{"formula": "SiO2(101) (α-cristobalite, 4.9 single silanols/nm²)", "case": "band of the O-H stretch of OH bonded to Hf (the highest in wavenumber of 3 such; one mode per cell) at the reacting site before the step Hf-O-H* + Ti(OMe)4 → Hf-O-Ti(OMe)3* + MeOH (earlier: HfCl4 binds at O-H and loses Cl as HCl, then H2O replaces the grafted group's Cl with OH, releasing HCl (three times)), supercell cross-section 1.6 nm²", "xc": "r2SCAN+rVV10", "remark": "not checked against measurements", "infrared intensity per cell for polarization perpendicular to the surface [km/mol]": 100}